| Compound | Theory | Remark | Result |
|---|---|---|---|
| the reaction Mo(HBr)(NH)* → Mo(NH)* + HBr* on Mo/N-terminated β-Mo2N(001) | rev-vdW-DF2 | - | dTS(Mo-Br), breaking bond 3.36 Å; magnitude of the imaginary vibrational wavenumber at the saddle point, slab kept rigid 23 cm^-1; net Bader charge of the adsorbate at the transition state -0.46 e; E_ZPE(TS) − E_ZPE(IS) -0.02 eV |
| *MoO₂Br₂ → *MoO₂Br + *Br over Mo(111) | rev-vdW-DF2 | the barrier may be too low, as DFT didn't follow the whole path; it probably has a faster way to split | dTS(Mo-Br), breaking bond 3.21 Å; magnitude of the imaginary vibrational wavenumber at the saddle point, slab kept rigid 39 cm^-1; net Bader charge of the adsorbate at the transition state -2.12 e; E_ZPE(TS) − E_ZPE(IS) -0.01 eV |
| reaction MoBr₄* + Si* → MoBr₃* + SiBr* on Si-terminated tetragonal MoSi₂(112) | rev-vdW-DF2 | a lower path, on which other bonds change too, may exist | dTS(Mo-Br), breaking bond 3.08 Å; TS Br···Si distance (bond formation) 2.42 Å; magnitude of the imaginary vibrational wavenumber at the saddle point, slab kept rigid 41 cm^-1; net Bader charge of the adsorbate at the transition state -0.79 e; E_ZPE(TS) − E_ZPE(IS) 0.00 eV |
| the reaction MoBr* + H* → Mo* + HBr* on Si-terminated Mo5Si3(110) | rev-vdW-DF2 | the saddle is mainly another motion than the bond's breaking | dTS(Mo-Br), breaking bond 5.77 Å; TS Br···H distance (bond formation) 1.46 Å; magnitude of the imaginary vibrational wavenumber at the saddle point, slab kept rigid 170 cm^-1; net Bader charge of the adsorbate at the transition state -0.03 e; E_ZPE(TS) − E_ZPE(IS) -0.04 eV |
| the reaction MoBr2* + H* → MoBr* + HBr* on Si-terminated Mo3Si(110) | rev-vdW-DF2 | - | dTS(Mo-Br), breaking bond 3.82 Å; TS Br···H distance (bond formation) 1.48 Å; magnitude of the imaginary vibrational wavenumber at the saddle point, slab kept rigid 16 cm^-1; net Bader charge of the adsorbate at the transition state -0.01 e; E_ZPE(TS) − E_ZPE(IS) -0.04 eV |